Simulation summary

## Ru4Ir [R-3m], (10-11) surface, 4.6 Å film
BEEF-vdW results
E_vac − EF: 5.16 eV

## HfZr3S6 [C2/m]
SevenNet-l3i5 (machine-learned potential) results
remark: without LO-TO splitting
maximum zone-center phonon frequency (no LO-TO splitting): 356 cm-1

## Cu2HfS3(100) surface [P21/m], film 12.1 angstroms in thickness
HSE12s+SOC results
VBM depth below vacuum: 5.67 eV

## Tl2CrFeF6 [I4/mmm]
PBEsol+U results
highest spin magnetic moment among all atomic sites: 3.746 μ_B

## La2Zn2Al3 [P21/m]
DFT (PBEsol) results
average DOS within approximately ±0.4 eV of the Fermi level: 0.618 states/eV per atom

## LiCrSe2(10-10) surface [P-3m1], film 9.5 angstroms in thickness
DFT (r2SCAN) results
total magnetic moment per atom: 0.75 μB/atom

## CaNbO3 [R3c]
AM05 results
average DOS within approximately ±0.4 eV of the Fermi level: 0.334 states/eV per atom

## MoPd5 [Cmmm]
MEAM (force field) results
bulk modulus K: 213 GPa

## TaBSe [R-3m]
r2SCAN+D3(BJ) results
atomic volume: 14.9 Å³ per atom

## Zn2ZrTi3O10 [Cm]
GW (G₀W₀@r2SCAN) results
calculated bandgap: 4.67 eV

## MgHgTe2 [Pmn21]
PET-MAD-S 1.6 (machine-learned potential) results
polycrystalline shear modulus in the Voigt-Reuss-Hill approximation: 11.66 GPa
Hill-averaged Young's modulus: 31.68 GPa
Poisson's ratio (Voigt–Reuss–Hill average): 0.358
vL (polycrystal): 3.026 km s⁻¹
transverse wave speed cT in a polycrystalline solid: 1.423 km s⁻¹
Debye characteristic temperature from elastic data: 146.3 K

## Al4N3P [P3m1], (11-20) surface, 4.9 Å film
DFT (PBEsol) results
calculated smallest direct gap: 1.596 eV